{"formula": "CN* → C* + N* on Mo(110)", "xc": "r2SCAN+rVV10//rev-vdW-DF2", "remark": "not checked against measurements", "Δ_rE for separately adsorbed species [eV]": -0.58}
{"formula": "Ru(0001) surface covered by disordered RuO2 with 3.8 OH/nm² (Ru native-oxide model)", "case": "reaction [C2H3O2]* + Ru(tmm)(CO)3 → [C2H3O2]Ru(tmm)(CO)2* + CO (Ru(tmm)(CO)3 = tricarbonyl(trimethylenemethane)ruthenium) at a full inhibitor layer of acetic acid (bound by AcOH + OH* → C2H3O2* + H2O; 3.8 per nm²), lateral cell area: 1.57 nm²", "xc": "optB88-vdW//r2SCAN+rVV10", "remark": "not checked against measurements; its electronic state is in doubt; one patch of a glass that a learned potential made", "reaction energy from the separated reactants to the adsorbed products [eV]": -0.55, "energy of the separated products relative to the separated reactants [eV]": 0.71}
{"formula": "the reaction Si2H6* + Br* → SiH3SiH2* + HBr* on Si-terminated NbSi2(10-12)", "xc": "rev-vdW-DF2", "remark": "not checked against measurements", "Δ_rE for separately adsorbed species [eV]": 0.75}
{"formula": "cleavage of SiH3SiH2SiH2* into SiH2SiH2* and SiH3* on MnP-type RhSi(011) terminated by Si (axis convention b < a < c)", "xc": "r2SCAN+rVV10//rev-vdW-DF2", "remark": "not checked against measurements", "Δ_rE for separately adsorbed species [eV]": -0.95}
{"formula": "SiHBr2* → SiBr2* + H* on the Si-terminated (10-11) surface of hexagonal MoSi2", "xc": "optB88-vdW//rev-vdW-DF2", "remark": "not checked against measurements; the surface itself rearranges", "Δ_rE for separately adsorbed species [eV]": -0.70}
{"formula": "Si(001)-(2×1)-H surface", "case": "reaction SiH3(g) + H* → SiH4(g) (abstraction by a radical) at a surface Ge atom next to Si, 2.36 nm² slab cell", "xc": "HSE06-D3(BJ)//r2SCAN+rVV10", "remark": "not checked against measurements", "overall reaction energy, from separated reactants to separated products [eV]": -0.81, "reaction energy ΔE, separated reactants → adsorbed products (before desorption) [eV]": -1.14, "energy needed to release the adsorbed product into the gas phase [eV]": 0.33}
{"formula": "N atom transfer from adsorbed CH2N to the Al-terminated θ-CuAl2(001) surface, leaving CH2*", "xc": "optB88-vdW//rev-vdW-DF2", "remark": "not checked against measurements", "Δ_rE for separately adsorbed species [eV]": -1.01}
{"formula": "the reaction IrH(PF3)4* → Ir(PF3)4* + H* on Si-terminated IrSi(011) (axes b < a < c)", "xc": "RPBE//rev-vdW-DF2", "remark": "this method puts whole depositions too far uphill", "Δ_rE for separately adsorbed species [eV]": 0.19}
{"formula": "the reaction Ru(C6H6)(tmm)* + O* → Ru(cyclo[CCHCHCHCHCH])(tmm)* + OH* on Ru(0001)", "case": "tmm: trimethylenemethane", "xc": "r2SCAN+rVV10//rev-vdW-DF2", "remark": "this method puts whole depositions too far uphill", "Δ_rE for separately adsorbed species [eV]": -2.75}
{"formula": "the reaction Ti(CH3)Cl3* + H* → Ti(CH3)Cl2* + HCl* on Al-terminated γ-TiAl(110)", "xc": "r2SCAN+rVV10//rev-vdW-DF2", "remark": "this method puts whole depositions too far uphill; the energy of spin polarization is rev-vdW-DF2's; the slab's lower magnetic state isn't used", "Δ_rE for separately adsorbed species [eV]": 2.32}
{"formula": "reaction Ir(acac)(CO)2* + H* → Ir(CO)2* + Hacac* on Al/Ir-terminated IrAl(110)", "case": "Hacac: acetylacetone (enol), acac: acetylacetonate", "xc": "RPBE//rev-vdW-DF2", "remark": "this method puts whole depositions too far uphill", "Δ_rE for separately adsorbed species [eV]": 0.31}
{"formula": "clean Si(001)-2×1", "case": "reaction Si3H8(g) → Si2H5* + SiH3* (dissociative adsorption; the two halves go to facing atoms of two dimer rows) at whichever two nearby dimer atoms give the lowest path (bare Si and bare Si), 2.36 nm² cell", "xc": "rev-vdW-DF2//r2SCAN+rVV10", "remark": "not checked against measurements; a state with two lone dangling bonds may have a lower, spin-polarized form", "ΔE_rxn from the separated reactants to the product [eV]": -2.04}
{"formula": "bond scission of adsorbed NHN that gives NH* and N* on rhodium (111)", "xc": "r2SCAN+rVV10//rev-vdW-DF2", "remark": "not checked against measurements; the slab's lower magnetic state isn't used", "Δ_rE for separately adsorbed species [eV]": -1.68}
{"formula": "amorphous Si3N4 with 4.3 NH2 and 4.3 NH per 100 Å² of surface", "case": "reaction Mo(CO)6 → MoC6O6(NH2)* (in which the surface's Si-N bond parts, with what it took from the surface in brackets) at a full inhibitor layer of methanesulfonic acid (bound by MeSO3H + NH2* → CH3SO3* + NH3; 3.4 per nm²), lateral cell area: 1.16 nm²", "xc": "HSE06-D3(BJ)//r2SCAN+rVV10", "remark": "not checked against measurements; its edge-sharing tetrahedra may be unusually reactive; one patch of a glass that a learned potential made; the slab has a lower form", "reaction energy from the separated reactants to the adsorbed products [eV]": 0.25}
{"formula": "the reaction SiIN(C(CH3)(NCH3))(CH3)* → Me-amd* + SiI* on Ru/Si-terminated CsCl-type RuSi(110)", "case": "Me-amd: N,N'-dimethylacetamidinate", "xc": "r2SCAN+rVV10//rev-vdW-DF2", "remark": "not checked against measurements", "Δ_rE for separately adsorbed species [eV]": 0.24}
{"formula": "reaction of adsorbed NH3 with adsorbed F to form adsorbed NH2 and adsorbed HF on the Al-terminated (110) facet of Al3Ta", "xc": "rev-vdW-DF2", "remark": "not checked against measurements", "Δ_rE for separately adsorbed species [eV]": 1.05}
{"formula": "clean Cu(111)", "case": "reaction [Cl]* + Hf(NMe2)4 → NMe2* + [Cl]Hf(NMe2)3 (Hf(NMe2)4 = tetrakis(dimethylamido)hafnium) at a full inhibitor layer of trichloro(propyl)silane (bound by Si(nPr)Cl3 → SiC3H7Cl2* + Cl*; 2.0 per nm²), lateral cell area: 1.48 nm²", "xc": "rev-vdW-DF2//r2SCAN+rVV10", "remark": "not checked against measurements; the separated products may be too high", "energy of the separated products relative to the separated reactants [eV]": -0.14}
{"formula": "clean W(110)", "case": "reaction [C4H7O]* + Mo(PhEt)2 → [C4H7O]Mo(PhEt)* + PhEt (Mo(PhEt)2 = bis(ethylbenzene)molybdenum) at a full inhibitor layer of butanal (bound by butanal → C4H7O* + ½ H2; 4.0 per nm²), less one molecule per cell,, lateral cell area: 1.48 nm²", "xc": "optB88-vdW//r2SCAN+rVV10", "remark": "not checked against measurements", "energy of the separated products relative to the separated reactants [eV]": -1.03}
{"formula": "bilayer-stepped 4H-SiC(0001), otherwise H-saturated", "case": "reaction SiCl2(g) → SiCl2* (addition to dangling bonds; the Si atom bridges the two sites) at two neighbouring atoms of a step's edge (bare C and bare C), 2.62 nm² slab cell", "xc": "r2SCAN+rVV10", "remark": "not checked against measurements; other bonds change too", "ΔE_rxn from the separated reactants to the product [eV]": -2.60}
{"formula": "the reaction chain-C6* → 2 CCC* on Co/Si-terminated CoSi(100)", "case": "chain-C6: a chain of bare carbon atoms", "xc": "r2SCAN+rVV10//rev-vdW-DF2", "remark": "not checked against measurements; the slab's lower magnetic state isn't used", "Δ_rE for separately adsorbed species [eV]": -0.09}
{"formula": "SiOCH model surface of methylated a-SiO2 (2.8 Si-CH3/nm², 1.4 OH/nm²)", "case": "reaction O-H* + Ta(NMe2)5 → O-Ta(NMe2)4* + HNMe2 (Ta(NMe2)5 = pentakis(dimethylamido)tantalum) at a full inhibitor layer of bis(dimethylamino)dimethylsilane (bound by SiMe2(NMe2)2 + H* → SiC4H12N* + C2H7N; 0.7 per nm²), lateral cell area: 1.45 nm²", "xc": "HSE06-D3(BJ)//r2SCAN+rVV10", "remark": "not checked against measurements; one patch of a glass that a learned potential made; the slab may have a lower form", "reaction energy from the separated reactants to the adsorbed products [eV]": -1.05, "energy of the separated products relative to the separated reactants [eV]": -0.76}
{"formula": "amorphous Al2O3 with 7.2×10¹⁴ OH/cm²", "case": "reaction [C2H3O2]* + Mo(C6H6)2 → [C2H3O2]Mo(C6H6)* + C6H6 at a full inhibitor layer of acetic acid (bound by AcOH + OH* → C2H3O2* + H2O; 5.4 per nm²), less one molecule per cell,, lateral cell area: 1.11 nm²", "xc": "optB88-vdW//r2SCAN+rVV10", "remark": "not checked against measurements; a structure isn't fully relaxed; one patch of a glass that a learned potential made; the reference layer relaxed to a lower form; the slab has a lower form", "energy of the separated products relative to the separated reactants [eV]": 0.82}
{"formula": "wurtzite-structure (B4) CoO(0001) with 5.7 bridging OH per nm², standing in for the native oxide of cobalt", "case": "reaction BuSH → SBu* + H* (by S-H scission; BuSH = butanethiol), lateral cell area: 1.40 nm²", "xc": "r2SCAN+rVV10", "remark": "not checked against measurements", "reaction energy with the products still adsorbed and the surface annealed, referenced to the separated reactants [eV]": -1.64}
{"formula": "surface step SiH2OC(CH3)(CHC(CH3)(O))* → SiHOC(CH3)(CHC(CH3)(O))* + H* on the Ir(211) surface", "xc": "optB88-vdW//rev-vdW-DF2", "remark": "not checked against measurements; a pose with a barely broken bond is lower", "Δ_rE for separately adsorbed species [eV]": -1.16}